## ordered Ga₀.₈₇₅Al₀.₁₂₅P₀.₂₅As₀.₇₅ in R3m, #160, Ge_Ga (site 6 of 7), 1/21 substitution
PBEsol results
remark: doubtful: it relaxed to a cell whose proportions differ from the given one's by over 8%
substitution energy: 1.39 eV

## Ba1 O6 Sc2 Sr2 in I4/mmm, #139, (101) slab, d_slab = 12.0 Å
SCAN+rVV10 results
ionization energy: 4.62 eV

## Au3 Cu1 In1 in P2₁/c, #14, (001) slab, d_slab = 16.6 Å
r2SCAN+SOC results
E_vac − E_F: 4.59 eV

## O6 Sb1 Sr2 Y1 in P2₁/c, #14, (010) slab, d_slab = 11.7 Å
HSE06 results
ionization energy: 6.57 eV

## Ba1 C1 F1 in C2/m, #12, (010) slab, d_slab = 4.3 Å
HISS results
electron affinity: 0.89 eV

## Pd4 Si4 Sr1, (100) film, ~8 Å thick, indexed on the ordered crystal's axes, outermost Pd replaced by Pt
PBEsol results
near-Fermi-level density of states (DOS, window half-width ≈ 0.2 eV): 0.352 states/eV per atom

## Mn1 Ni6 Sc4 Ti1 in P3̄m1, #164
LDA results
remark: doubtful: it includes the strain energy of another functional's geometry
formation energy from the elements: -0.44 eV atom⁻¹

## Ir2Si in Pnma, Zn substituting for Si, 1 in 8
HSE06 results
remark: doubtful: it includes the strain energy of another functional's geometry
substitution energy: 1.60 eV